Compound  Space group  System  Functional  Remark  Total spin moment per cell [μB]  Largest atomic spin magnetic moment [μB]
RuLi2Na2O4  C2/m  Pt dopant on a Li site, 1 in 6  TASK  not the ground state  7  1.675
Cu2Sr5O8  I4/mmm  neutral B interstitial defect, 45-atom cell  r²SCAN+D3(BJ)-ATM  doubtful: the moment doesn't fit the electron count, so bands are partly filled on this k-mesh  0.778  0.206